First-principles data

Formula; Space group; System; Theory; Average Mössbauer isomer shift (IS) referenced to CaSnO₃ or SnO₂ [mm/s]
Sr₆Pt₁₁Sn₁₂ intermetallic; No. 72; Sn-119 Moessbauer spectrometry; r2SCAN; 1.79
Ba₂AlSn₃ intermetallic; No. 8; Sn-119 Moessbauer spectrometry; r2SCAN; 2.05
BaPt₂Sn₂ intermetallic; No. 129; Sn-119 Moessbauer spectrometry; r2SCAN; 1.81
PtAuSn2; Pmmn; 119Sn Mössbauer spectrum; r2SCAN; 2.07
Cs₃NaZn₂Sn₂ intermetallic; No. 6; Sn-119 Moessbauer spectrometry; r2SCAN; 2.03
Y3Co8Sn4; P63mc; 119Sn Mössbauer spectrum; r2SCAN; 1.53
calcium tin sulfide Ca₃Sn₂S₇; No. 173; Sn-119 Moessbauer spectrometry; r2SCAN+rVV10; 1.16
In3Ga8Sn3; Immm; 119Sn Mössbauer spectrum; r2SCAN; 2.74